{"compound": "half-Heusler BiPtLu", "method": "r2SCAN+rVV10, corrected for spin-orbit coupling", "formation enthalpy [eV atom⁻¹]": -1.04}